First-principles data

At the RPBE level, the Co-doped (20-21)[1-210] symmetric tilt grain boundary in hcp Ru (1.39 solute atoms per nm²) (remark: the same calculation in r2SCAN missed its lab check) shows a ΔE_seg of the lowest-energy segregation site vs. the most stable bulk Ru site (negative = favourable) of -0.29 eV.